Computed values

1. Zr2NiIr3 (space group R-3m): GGA-PBEsol (remark: doubtful: the cell and its end members may not have kept one structure) ΔE<sub>mix</sub> vs. Fd-3m ZrNi<sub>2</sub> and Fd-3m ZrIr<sub>2</sub> -64.94 meV/atom